Calculations on a Ga atom (with a share of the trapped electrons; neighbours O at 1.90, 1.91, 1.94 and 2.24 Å; nearest metal Ga at 2.76 Å; 1.72 Å from the defect) at an O vacancy with one H 2.4 Å away (charge -1; as H on metal; the missing O was bonded to 3 Ga; the metals nearest to the vacant site are Ga at 1.5 Å, Ga at 1.7 Å, Ga at 2.1 Å, Ga at 3.1 Å and Zn at 3.4 Å) in gallium zinc oxide (amorphous, 5 Ga per 1 Zn) with HSE06 ΔSCF on r²SCAN geometries (remark: not checked against measurements; a learned potential made the glass; metals trap two of the electrons; without the cell's charged background, about 0.2 eV higher per unit of positive charge) yield a core-level Ga 2p binding-energy shift (relative to its element's mean in the defect-free film) of -0.44 eV.

With HSE06 ΔSCF on r²SCAN geometries, we obtain for a Ga atom (neighbours O at 1.82, 1.87 and 1.89 Å; H at 1.58 Å; nearest metal Zn at 3.20 Å; 1.58 Å from the defect) at an O vacancy with one H 3.4 Å away (charge -1; as H on metal; the missing O was bonded to 1 In, 1 Ga and 2 Zn; the metals nearest to the vacant site are In at 1.4 Å, In at 2.1 Å, In at 2.1 Å, Zn at 3.0 Å and Ga at 3.4 Å) in amorphous InGaZnO_x (In/Ga/Zn molar ratio 4/2/3) (remark: not checked against measurements; a learned potential made the glass; metals trap two of the electrons, and in HSE06 such forms are almost never as stable as charge +1; without the cell's charged background, about 0.2 eV higher per unit of positive charge) a core-level Ga 2p binding-energy shift (relative to its element's mean in the defect-free film) of 0.22 eV.

Calculations on a Ga atom (with a share of the trapped electrons; neighbours O at 1.86, 1.90 and 1.93 Å; nearest metal Ga at 2.39 Å; 2.55 Å from the defect) at interstitial H (charge -1; as a hydroxyl; nearest metals Ga at 2.3 Å, Ga at 2.5 Å, Ga at 2.6 Å, Zn at 2.6 Å and In at 2.6 Å) in amorphous InGaZnO_x (In/Ga/Zn molar ratio 2/1/2) with HSE06 ΔSCF on r²SCAN geometries (remark: not checked against measurements; a learned potential made the glass; metals trap two of the electrons, and in HSE06 such forms are almost never as stable as charge +1; includes a lasting rearrangement of the glass; without the cell's charged background, about 0.2 eV higher per unit of positive charge) yield a core-level Ga 2p binding-energy shift (relative to its element's mean in the defect-free film) of -0.19 eV.

With HSE06 ΔSCF on r²SCAN geometries, we obtain for the nearest metal to an H on metal at an O vacancy holding two H (charge 0) in amorphous InGaZnO_x (In/Ga/Zn molar ratio 2/3/1) (remark: not checked against measurements; a learned potential made the glass; some sites include a lasting rearrangement of the glass) a core-level Ga 2p binding-energy shift (relative to its element's mean in the defect-free film, mean over 9 sites where that is Ga) of -0.22 eV, a core-level Ga 2p binding-energy shift (relative to its element's mean in the defect-free film, lowest of 9 sites where that is Ga) of -0.60 eV, a core-level Ga 2p binding-energy shift (relative to its element's mean in the defect-free film, highest of 9 sites where that is Ga) of 0.10 eV, a scatter (1σ) of the core-level Ga 2p binding-energy shift (over 9 sites where that is Ga) of 0.22 eV, a core-level In 3d binding-energy shift (relative to its element's mean in the defect-free film, mean over 5 sites where that is In) of 0.03 eV and a core-level In 3d binding-energy shift (relative to its element's mean in the defect-free film, lowest of 5 sites where that is In) of -0.15 eV.